Calculated properties

## Fm-3m TiN(100) on C2/m AlNbO4(001)
r²SCAN+rVV10 results
remark: this method failed a lab check: work of separation
separation work: 1.28 J/m^2

## Pm-3m YZn(111) on Fddd TiSi2(010)
r²SCAN+rVV10 results
separation work: 3.42 J/m^2
minimum interfacial distance: 2.83 Å
contact potential difference: -2.18 eV

## LiF (100)/Cu2CdSnTe4 (001) interface
r²SCAN+rVV10 results
separation work: 0.233 J/m^2
minimum interfacial distance: 2.72 Å
interface dipole Δ: -0.491 eV

## P42/nmc ZrO2(001) on Fm-3m PbSe(110), fit 2
r²SCAN+rVV10 results
separation work: 0.636 J/m^2
minimum interfacial distance: 2.47 Å
interface dipole Δ: 0.106 eV

## CuGaSe2 (110)/BP (110) interface
r²SCAN+rVV10 results
separation work: 1.04 J/m^2
minimum interfacial distance: 2.06 Å
interface dipole Δ: -0.671 eV

## ScSi (001)/Al (100) interface, lattice match 3
r²SCAN+rVV10 results
separation work: 1.93 J/m^2
minimum interfacial distance: 2.43 Å
contact potential difference: -0.525 eV

## Pnma BaBr2(001) on Immm Rb2PtS2(011), fit 2
r²SCAN+rVV10 results
separation work: 0.355 J/m^2
minimum interfacial distance: 3.19 Å
interface dipole Δ: 1.76 eV

## Fm-3m RbBr(110) on P3221 SiO2(01-11)
r²SCAN+rVV10 results
separation work: 0.254 J/m^2
minimum interfacial distance: 2.28 Å
interface dipole Δ: -1.89 eV

## InAs (110)/CuGaTe2 (110) interface
r²SCAN+rVV10 results
separation work: 1.17 J/m^2
minimum interfacial distance: 2.34 Å
interface dipole Δ: -0.0822 eV

## P42/mbc PdSe(001) on I4/mmm K2HgO2(001)
r²SCAN+rVV10 results
separation work: 0.704 J/m^2
minimum interfacial distance: 2.04 Å
interface dipole Δ: 3.11 eV

## c-BN (110)/BiNbO4 (010) interface
r²SCAN+rVV10 results
separation work: 0.258 J/m^2
minimum interfacial distance: 3.06 Å
interface dipole Δ: -0.114 eV

## RuB2 (100)/Cu (111) interface
r²SCAN+rVV10 results
separation work: 3.43 J/m^2
minimum interfacial distance: 2.06 Å
contact potential difference: 0.247 eV